Q: What does RPBE//rev-vdW-DF2 give for Rh(CH₂CHCH₂)₃(a) → Rh(CH₂CHCH₂)₂(CH₂CHCH)(a) + H(a) on the Rh(111) surface with a preadsorbed hydrogen density of 12.7 atoms/nm² (supercell area of 1.57 nm²)?
A: The E_TS(covered) − E_TS(clean), both relative to the gas phase is 0.03 eV.

Task: estimate the r2SCAN+rVV10//rev-vdW-DF2 result for the reaction MoO2F2* → MoOF2* + O* on Mo(110) precovered with 10.7 H per nm² (1.12 nm² cell) (remark: the same calculation in rev-vdW-DF2 missed its lab check on clean surfaces' barriers; the clean surface was searched harder than the layer; only an estimate, as no saddle converged).
Answer: E_TS(covered) − E_TS(clean), both relative to the gas phase 0.73 eV